Relaxed structures from a DFT study of As on N's site at the threading edge (a-type) dislocation in GaN (P63mc)

They can include metastable forms and reference structures, such as a clean host or a free molecule. Learned potentials proposed many of the starting structures, and made any amorphous part.

The defect in the dipole's cell (AsGa340N339), relaxed in r2SCAN:
680
Lattice="27.1075 0 -0.0001 1.6682 27.6389 -0.0003 0 0 10.3674" pbc="T T T"
Ga 26.214 0.362 0.002
Ga 2.518 0.557 0.002
Ga 5.909 0.714 0.001
Ga 9.264 0.713 0
Ga 0.713 3.099 -0.001
Ga 4.133 3.301 -0.001
Ga 7.596 3.478 0
Ga 27.393 8.524 -0.001
Ga 22.704 11.173 -0.001
Ga 25.756 11.26 0
Ga 24.206 14.002 -0.001
Ga 27.215 14.174 -0.001
Ga 25.67 16.885 0
Ga 1.532 17.156 0
Ga 4.567 17.332 -0.001
Ga 27.008 19.871 0.002
Ga 2.963 20.049 0.003
Ga 6.072 20.149 0.001
Ga 9.197 20.169 -0.001
Ga 28.28 22.71 0.002
Ga 4.396 22.85 0.001
Ga 7.613 22.916 -0.001
Ga 22.777 24.954 -0.001
Ga 26.299 25.261 0.006
Ga 2.594 25.462 0.003
Ga 5.938 25.603 0.001
Ga 9.24 25.649 -0.001
N 21.157 8.391 1.948
N 24.286 8.417 1.948
N 18.037 8.454 1.947
N 27.396 8.536 1.946
N 14.951 8.597 1.945
N 3.331 8.748 1.938
N 11.935 8.806 1.933
N 6.159 9.155 1.89
N 9.117 9.195 1.884
N 19.646 11.218 1.94
N 22.701 11.186 1.94
N 25.748 11.276 1.941
N 16.622 11.362 1.941
N 1.65 11.469 1.938
N 13.627 11.553 1.936
N 4.584 11.78 1.923
N 10.693 11.827 1.919
N 7.634 11.925 1.916
N 21.184 13.974 1.93
N 24.197 14.017 1.934
N 18.198 14.131 1.937
N 27.197 14.194 1.937
N 15.207 14.314 1.937
N 3.055 14.465 1.935
N 12.23 14.528 1.932
N 6.097 14.627 1.931
N 9.181 14.645 1.93
N 22.67 16.749 1.918
N 19.763 16.905 1.932
N 25.66 16.893 1.93
N 16.775 17.071 1.931
N 1.516 17.177 1.94
N 4.557 17.346 1.939
N 13.778 17.26 1.937
N 7.641 17.413 1.938
N 10.728 17.382 1.937
N 24.035 19.53 1.918
N 18.473 19.793 1.928
N 26.992 19.879 1.943
N 15.41 19.987 1.94
N 2.957 20.056 1.945
N 12.319 20.114 1.943
N 6.07 20.153 1.945
N 9.2 20.172 1.944
N 25.067 22.493 1.939
N 17.183 22.654 1.926
N 14.012 22.805 1.946
N 19.438 0.12 1.97
N 22.785 0.128 1.969
N 16.047 0.293 1.964
N 26.213 0.326 1.965
N 2.516 0.523 1.964
N 12.644 0.517 1.963
N 5.908 0.693 1.969
N 9.261 0.694 1.968
N 17.818 2.912 1.962
N 21.121 2.859 1.962
N 24.436 2.907 1.963
N 0.713 3.067 1.963
N 14.461 3.07 1.962
N 4.133 3.267 1.967
N 11.052 3.285 1.967
N 7.595 3.468 1.98
N 19.516 5.626 1.957
N 22.76 5.616 1.957
N 16.26 5.716 1.958
N 26.03 5.688 1.959
N 2.254 5.849 1.962
N 12.948 5.885 1.961
N 5.678 6.119 1.973
N 9.532 6.164 1.971
N 20.373 22.341 1.965
N 28.287 22.701 1.952
N 4.397 22.84 1.952
N 7.612 22.909 1.952
N 10.818 22.896 1.951
N 22.767 24.928 1.981
N 19.275 25.142 1.957
N 26.303 25.226 1.97
N 2.596 25.433 1.961
N 15.866 25.402 1.957
N 5.937 25.582 1.961
N 9.238 25.633 1.96
N 12.535 25.569 1.959
Ga 19.46 1.984 2.59
Ga 22.781 1.992 2.59
Ga 16.105 2.138 2.59
Ga 26.163 2.161 2.593
Ga 2.463 2.356 2.596
Ga 12.711 2.354 2.594
Ga 5.893 2.546 2.599
Ga 9.294 2.55 2.597
Ga 21.134 4.707 2.59
Ga 17.867 4.76 2.59
Ga 24.408 4.754 2.591
Ga 0.626 4.899 2.592
Ga 14.562 4.909 2.589
Ga 4.02 5.097 2.598
Ga 11.176 5.12 2.595
Ga 7.587 5.327 2.635
Ga 19.577 7.47 2.592
Ga 22.729 7.458 2.592
Ga 25.881 7.527 2.593
Ga 16.443 7.557 2.591
Ga 1.897 7.67 2.594
Ga 13.35 7.708 2.591
Ga 4.929 7.879 2.594
Ga 10.344 7.918 2.59
Ga 21.165 10.227 2.592
Ga 18.091 10.293 2.591
Ga 24.251 10.253 2.592
Ga 15.058 10.441 2.589
Ga 27.314 10.374 2.592
Ga 3.223 10.585 2.589
Ga 12.062 10.645 2.585
Ga 6.143 10.947 2.587
Ga 9.143 10.978 2.584
Ga 19.649 13.044 2.59
Ga 22.703 13.009 2.591
Ga 25.749 13.105 2.59
Ga 16.643 13.203 2.587
Ga 1.652 13.304 2.589
Ga 13.651 13.394 2.586
Ga 4.618 13.591 2.59
Ga 10.677 13.635 2.587
Ga 7.644 13.72 2.588
Ga 21.175 15.775 2.584
Ga 24.218 15.828 2.586
Ga 18.201 15.966 2.582
Ga 27.221 16.021 2.592
Ga 15.217 16.154 2.587
Ga 3.083 16.291 2.591
Ga 6.115 16.443 2.59
Ga 12.22 16.352 2.588
Ga 9.178 16.461 2.589
Ga 22.621 18.509 2.614
Ga 19.874 18.712 2.631
Ga 25.623 18.701 2.589
Ga 16.864 18.9 2.576
Ga 1.478 19.009 2.592
Ga 13.825 19.092 2.586
Ga 4.539 19.173 2.591
Ga 7.64 19.239 2.59
Ga 10.744 19.21 2.588
Ga 18.634 21.619 2.582
Ga 26.766 21.701 2.598
Ga 15.55 21.819 2.584
Ga 2.83 21.883 2.591
Ga 12.391 21.947 2.587
Ga 6.023 21.983 2.589
Ga 9.212 22.004 2.589
Ga 20.922 24.196 2.58
Ga 24.649 24.275 2.604
Ga 17.485 24.458 2.585
Ga 28.067 24.516 2.593
Ga 14.155 24.635 2.585
Ga 4.304 24.669 2.59
Ga 7.599 24.744 2.59
Ga 10.87 24.732 2.588
Ga 22.775 26.84 2.59
Ga 19.366 26.995 2.583
Ga 26.217 27.057 2.594
Ga 15.959 27.231 2.59
Ga 2.524 27.26 2.594
Ga 5.912 27.422 2.592
Ga 12.585 27.41 2.59
Ga 9.252 27.477 2.592
Ga 7.649 8.443 2.715
Ga 23.819 21.283 2.696
As 21.435 21.096 2.9
N 21.135 4.72 4.549
N 17.87 4.774 4.549
N 24.409 4.772 4.549
N 14.568 4.928 4.549
N 19.58 7.467 4.539
N 22.729 7.458 4.54
N 25.876 7.526 4.538
N 16.452 7.55 4.537
N 1.881 7.663 4.532
N 13.371 7.694 4.53
N 4.899 7.856 4.523
N 10.382 7.89 4.518
N 7.655 8.151 4.508
N 21.165 10.216 4.534
N 24.256 10.241 4.534
N 18.087 10.276 4.533
N 15.051 10.417 4.531
N 27.323 10.356 4.532
N 3.235 10.565 4.528
N 12.055 10.623 4.525
N 6.161 10.902 4.504
N 9.131 10.937 4.5
N 19.64 13.022 4.528
N 22.708 12.992 4.528
N 25.766 13.082 4.528
N 16.622 13.169 4.527
N 1.674 13.281 4.529
N 13.633 13.369 4.528
N 4.638 13.565 4.521
N 10.662 13.61 4.519
N 7.647 13.698 4.515
N 21.175 15.753 4.512
N 24.232 15.8 4.516
N 18.169 15.913 4.515
N 27.242 15.995 4.529
N 15.2 16.128 4.529
N 3.102 16.268 4.529
N 12.205 16.331 4.527
N 6.124 16.426 4.527
N 9.173 16.445 4.526
N 22.667 18.497 4.525
N 25.662 18.677 4.515
N 16.823 18.882 4.515
N 1.499 18.99 4.534
N 13.805 19.075 4.53
N 4.549 19.161 4.535
N 7.641 19.23 4.534
N 10.737 19.199 4.533
N 18.708 21.607 4.526
N 26.779 21.703 4.549
N 15.571 21.812 4.54
N 2.837 21.885 4.546
N 12.397 21.945 4.542
N 6.026 21.986 4.544
N 9.214 22.006 4.543
N 20.956 24.191 4.538
N 14.161 24.649 4.549
N 10.872 24.744 4.55
N 19.46 2.007 4.556
N 22.787 2.017 4.556
N 16.105 2.167 4.553
N 26.165 2.196 4.554
N 2.464 2.391 4.558
N 12.711 2.384 4.557
N 5.895 2.57 4.567
N 9.293 2.572 4.567
N 0.622 4.924 4.55
N 4.017 5.126 4.56
N 11.182 5.145 4.558
N 7.593 5.338 4.592
N 19.766 18.628 4.555
N 23.789 21.297 4.575
N 24.644 24.317 4.568
N 17.503 24.477 4.551
N 28.064 24.543 4.557
N 4.303 24.689 4.553
N 7.6 24.758 4.551
N 22.78 26.866 4.566
N 19.369 27.027 4.553
N 26.22 27.098 4.558
N 2.526 27.296 4.556
N 15.961 27.261 4.554
N 5.915 27.448 4.557
N 12.584 27.433 4.556
N 9.253 27.498 4.557
Ga 19.437 0.15 5.182
Ga 22.793 0.163 5.184
Ga 16.044 0.329 5.185
Ga 26.216 0.364 5.186
Ga 12.644 0.546 5.184
Ga 2.518 0.557 5.186
Ga 5.909 0.714 5.185
Ga 9.263 0.713 5.184
Ga 17.817 2.934 5.18
Ga 21.123 2.878 5.181
Ga 24.441 2.934 5.181
Ga 0.713 3.099 5.183
Ga 14.461 3.099 5.18
Ga 4.134 3.301 5.183
Ga 11.052 3.317 5.181
Ga 7.596 3.478 5.184
Ga 19.518 5.632 5.179
Ga 22.76 5.624 5.18
Ga 16.264 5.723 5.176
Ga 26.028 5.7 5.178
Ga 2.249 5.863 5.175
Ga 12.954 5.894 5.171
Ga 5.68 6.144 5.171
Ga 9.528 6.194 5.167
Ga 18.038 8.442 5.181
Ga 21.157 8.383 5.182
Ga 24.286 8.409 5.182
Ga 27.395 8.523 5.182
Ga 14.956 8.577 5.18
Ga 3.326 8.729 5.182
Ga 11.945 8.783 5.178
Ga 6.195 9.1 5.161
Ga 9.091 9.139 5.156
Ga 19.64 11.197 5.183
Ga 22.704 11.168 5.184
Ga 16.61 11.332 5.18
Ga 25.759 11.255 5.183
Ga 1.664 11.447 5.181
Ga 13.618 11.527 5.177
Ga 4.608 11.751 5.175
Ga 10.675 11.798 5.173
Ga 7.638 11.9 5.172
Ga 21.18 13.945 5.184
Ga 24.216 13.985 5.184
Ga 18.171 14.085 5.18
Ga 27.219 14.169 5.183
Ga 15.189 14.286 5.179
Ga 3.079 14.441 5.18
Ga 12.212 14.504 5.178
Ga 6.109 14.61 5.179
Ga 9.176 14.629 5.178
Ga 22.691 16.688 5.182
Ga 19.716 16.796 5.184
Ga 25.68 16.877 5.186
Ga 16.756 17.046 5.181
Ga 1.536 17.155 5.183
Ga 13.761 17.239 5.18
Ga 4.569 17.332 5.183
Ga 7.643 17.402 5.181
Ga 10.72 17.369 5.181
Ga 24.116 19.578 5.178
Ga 18.378 19.791 5.184
Ga 27.018 19.869 5.18
Ga 2.968 20.049 5.185
Ga 15.382 19.974 5.179
Ga 6.074 20.149 5.184
Ga 12.309 20.107 5.182
Ga 9.198 20.168 5.182
Ga 20.402 22.419 5.205
Ga 25.055 22.493 5.193
Ga 17.221 22.653 5.199
Ga 28.291 22.712 5.183
Ga 14.026 22.809 5.183
Ga 4.4 22.851 5.184
Ga 7.615 22.917 5.183
Ga 10.823 22.902 5.183
Ga 22.796 24.978 5.197
Ga 19.273 25.192 5.203
Ga 26.303 25.265 5.19
Ga 15.872 25.425 5.184
Ga 2.596 25.464 5.187
Ga 5.939 25.604 5.184
Ga 9.241 25.649 5.183
Ga 12.538 25.586 5.182
Ga 21.272 19.465 5.364
N 16.043 0.305 7.149
N 26.214 0.327 7.149
N 2.517 0.524 7.148
N 12.645 0.516 7.147
N 17.818 2.914 7.146
N 21.122 2.861 7.145
N 24.437 2.908 7.147
N 0.713 3.067 7.147
N 14.459 3.074 7.146
N 19.516 5.626 7.14
N 22.76 5.615 7.14
N 16.259 5.715 7.142
N 26.031 5.687 7.142
N 2.255 5.848 7.146
N 12.947 5.885 7.144
N 21.157 8.389 7.132
N 24.287 8.414 7.131
N 18.036 8.451 7.131
N 27.398 8.532 7.13
N 14.949 8.593 7.128
N 3.331 8.748 7.121
N 11.933 8.806 7.117
N 6.159 9.155 7.073
N 9.116 9.194 7.067
N 19.645 11.21 7.124
N 22.703 11.179 7.124
N 16.616 11.35 7.124
N 25.753 11.266 7.124
N 1.652 11.467 7.122
N 13.625 11.55 7.12
N 4.585 11.779 7.106
N 10.692 11.826 7.103
N 7.634 11.924 7.099
N 21.184 13.957 7.116
N 24.211 13.992 7.117
N 18.18 14.099 7.119
N 27.201 14.189 7.121
N 15.202 14.309 7.121
N 3.058 14.464 7.118
N 12.226 14.526 7.116
N 6.098 14.626 7.114
N 9.18 14.645 7.113
N 22.701 16.674 7.096
N 19.718 16.797 7.103
N 25.667 16.89 7.119
N 16.765 17.068 7.122
N 1.522 17.176 7.123
N 4.56 17.346 7.122
N 13.769 17.259 7.12
N 7.641 17.413 7.122
N 10.724 17.383 7.121
N 24.119 19.528 7.087
N 18.373 19.804 7.103
N 27.027 19.882 7.125
N 15.373 19.988 7.119
N 2.971 20.059 7.127
N 12.306 20.116 7.125
N 6.074 20.154 7.128
N 9.197 20.174 7.127
N 20.419 22.425 7.056
N 25.077 22.506 7.138
N 17.231 22.633 7.137
N 28.295 22.706 7.135
N 4.401 22.842 7.136
N 14.025 22.803 7.133
N 7.614 22.91 7.136
N 10.821 22.897 7.135
N 2.598 25.434 7.145
N 15.87 25.398 7.142
N 5.938 25.583 7.144
N 9.239 25.633 7.144
N 12.537 25.568 7.143
N 19.439 0.128 7.152
N 22.787 0.132 7.155
N 5.909 0.693 7.152
N 9.262 0.694 7.152
N 4.133 3.267 7.151
N 11.051 3.284 7.15
N 7.595 3.468 7.164
N 5.678 6.119 7.157
N 9.531 6.163 7.155
N 21.283 19.538 7.221
N 22.784 24.938 7.171
N 19.271 25.179 7.163
N 26.305 25.228 7.153
Ga 19.725 18.616 7.734
Ga 18.815 21.613 7.736
Ga 19.462 1.987 7.774
Ga 22.782 1.993 7.775
Ga 16.103 2.143 7.775
Ga 26.163 2.162 7.777
Ga 2.463 2.357 7.78
Ga 12.712 2.354 7.777
Ga 5.893 2.546 7.782
Ga 9.294 2.55 7.781
Ga 21.134 4.708 7.774
Ga 17.867 4.761 7.773
Ga 24.408 4.754 7.775
Ga 0.626 4.899 7.776
Ga 14.561 4.91 7.773
Ga 4.021 5.097 7.782
Ga 11.176 5.12 7.779
Ga 7.587 5.327 7.819
Ga 19.577 7.468 7.776
Ga 22.73 7.457 7.776
Ga 25.882 7.525 7.777
Ga 16.442 7.556 7.775
Ga 1.898 7.668 7.778
Ga 13.348 7.707 7.775
Ga 4.93 7.879 7.778
Ga 10.343 7.918 7.774
Ga 21.165 10.224 7.776
Ga 24.253 10.249 7.777
Ga 18.089 10.289 7.776
Ga 15.054 10.435 7.774
Ga 27.318 10.369 7.777
Ga 3.224 10.583 7.773
Ga 12.06 10.643 7.769
Ga 6.144 10.946 7.771
Ga 9.142 10.977 7.768
Ga 19.645 13.036 7.774
Ga 22.706 13.001 7.775
Ga 25.758 13.092 7.776
Ga 16.631 13.186 7.773
Ga 1.656 13.302 7.773
Ga 13.646 13.392 7.769
Ga 4.619 13.59 7.773
Ga 10.675 13.634 7.772
Ga 7.644 13.72 7.772
Ga 21.177 15.764 7.775
Ga 24.234 15.798 7.781
Ga 18.174 15.924 7.779
Ga 27.229 16.016 7.775
Ga 15.208 16.151 7.769
Ga 3.088 16.289 7.775
Ga 6.116 16.442 7.774
Ga 12.215 16.351 7.772
Ga 9.176 16.46 7.773
Ga 22.711 18.453 7.75
Ga 25.672 18.697 7.79
Ga 16.82 18.913 7.775
Ga 1.499 19.009 7.777
Ga 13.806 19.093 7.772
Ga 4.547 19.172 7.776
Ga 7.64 19.239 7.774
Ga 10.737 19.21 7.773
Ga 26.789 21.701 7.786
Ga 15.582 21.815 7.765
Ga 2.836 21.884 7.775
Ga 12.398 21.947 7.769
Ga 6.025 21.984 7.773
Ga 9.214 22.005 7.772
Ga 20.934 24.102 7.77
Ga 24.642 24.287 7.791
Ga 17.505 24.447 7.763
Ga 28.067 24.52 7.777
Ga 14.161 24.632 7.769
Ga 4.305 24.671 7.774
Ga 7.599 24.744 7.773
Ga 10.872 24.732 7.772
Ga 22.771 26.838 7.774
Ga 19.367 27.005 7.778
Ga 26.216 27.059 7.777
Ga 15.963 27.228 7.773
Ga 2.525 27.262 7.778
Ga 5.913 27.422 7.776
Ga 12.586 27.409 7.774
Ga 9.252 27.477 7.776
Ga 7.649 8.442 7.899
Ga 23.906 21.219 7.864
N 19.459 2.002 9.741
N 22.785 2.013 9.741
N 16.107 2.159 9.739
N 26.164 2.195 9.738
N 2.463 2.391 9.742
N 12.712 2.383 9.741
N 21.135 4.719 9.733
N 17.87 4.773 9.733
N 24.408 4.771 9.733
N 0.621 4.924 9.734
N 14.57 4.926 9.734
N 4.017 5.126 9.744
N 11.182 5.144 9.742
N 19.58 7.467 9.724
N 22.729 7.458 9.724
N 25.875 7.526 9.722
N 16.453 7.55 9.721
N 1.88 7.664 9.717
N 13.372 7.694 9.715
N 4.899 7.856 9.706
N 10.382 7.89 9.702
N 7.654 8.152 9.692
N 21.165 10.217 9.719
N 24.255 10.243 9.719
N 18.088 10.277 9.718
N 15.053 10.419 9.716
N 27.321 10.359 9.717
N 3.234 10.566 9.712
N 12.056 10.623 9.709
N 6.161 10.903 9.688
N 9.131 10.937 9.684
N 19.642 13.026 9.712
N 22.706 12.996 9.712
N 25.76 13.09 9.715
N 16.629 13.174 9.715
N 1.671 13.283 9.713
N 13.635 13.369 9.712
N 4.636 13.566 9.705
N 10.663 13.611 9.703
N 7.646 13.698 9.699
N 21.174 15.765 9.705
N 24.211 15.821 9.714
N 18.191 15.929 9.719
N 27.234 16.001 9.712
N 15.202 16.128 9.712
N 3.099 16.269 9.713
N 12.207 16.331 9.712
N 6.122 16.426 9.711
N 9.173 16.445 9.71
N 22.644 18.531 9.678
N 19.778 18.651 9.664
N 25.641 18.696 9.718
N 16.827 18.887 9.72
N 1.492 18.992 9.72
N 13.807 19.076 9.718
N 4.546 19.161 9.72
N 7.64 19.23 9.719
N 10.736 19.199 9.718
Ga 21.291 19.901 9.726
N 23.72 21.309 9.683
N 18.715 21.61 9.705
N 26.761 21.703 9.736
N 15.565 21.811 9.721
N 2.83 21.884 9.73
N 12.394 21.945 9.725
N 6.023 21.986 9.728
N 9.213 22.006 9.726
N 17.501 24.476 9.732
N 28.061 24.541 9.741
N 14.161 24.65 9.734
N 4.302 24.689 9.737
N 10.872 24.745 9.734
N 7.599 24.758 9.735
N 19.378 27.003 9.748
N 26.218 27.095 9.742
N 2.525 27.295 9.74
N 15.962 27.259 9.737
N 5.914 27.448 9.741
N 12.585 27.433 9.74
N 9.253 27.498 9.741
N 5.895 2.57 9.751
N 9.293 2.572 9.751
N 7.593 5.338 9.776
N 20.964 24.086 9.765
N 24.637 24.318 9.756
N 22.773 26.853 9.752
Ga 6.195 9.1 10.345
Ga 9.091 9.139 10.34
Ga 18.422 19.787 10.341
Ga 20.552 22.174 10.309
Ga 17.232 22.645 10.333
Ga 19.295 25.134 10.35
Ga 19.436 0.141 10.365
Ga 22.788 0.155 10.365
Ga 16.051 0.314 10.365
Ga 12.646 0.545 10.366
Ga 17.817 2.931 10.364
Ga 21.122 2.875 10.364
Ga 24.439 2.932 10.365
Ga 14.463 3.095 10.364
Ga 11.053 3.316 10.364
Ga 19.518 5.632 10.363
Ga 22.759 5.624 10.363
Ga 16.264 5.722 10.36
Ga 26.027 5.7 10.362
Ga 2.248 5.863 10.359
Ga 12.956 5.893 10.355
Ga 5.68 6.145 10.355
Ga 9.528 6.194 10.351
Ga 18.039 8.443 10.365
Ga 21.157 8.384 10.365
Ga 24.285 8.411 10.366
Ga 14.957 8.578 10.364
Ga 3.325 8.729 10.365
Ga 11.945 8.783 10.361
Ga 19.641 11.201 10.366
Ga 16.612 11.336 10.365
Ga 1.662 11.449 10.365
Ga 13.618 11.528 10.361
Ga 4.608 11.752 10.359
Ga 10.676 11.798 10.357
Ga 7.637 11.9 10.356
Ga 21.181 13.959 10.363
Ga 18.181 14.099 10.364
Ga 15.191 14.288 10.362
Ga 3.077 14.442 10.365
Ga 12.213 14.504 10.362
Ga 6.108 14.61 10.363
Ga 9.176 14.629 10.362
Ga 22.664 16.756 10.354
Ga 19.746 16.873 10.352
Ga 16.762 17.048 10.357
Ga 13.764 17.239 10.363
Ga 7.643 17.402 10.365
Ga 10.72 17.369 10.365
Ga 24.059 19.581 10.366
Ga 15.387 19.978 10.363
Ga 12.31 20.107 10.366
Ga 25.017 22.486 10.353
Ga 14.025 22.809 10.36
Ga 10.822 22.902 10.365
Ga 15.876 25.422 10.362
Ga 12.539 25.586 10.365
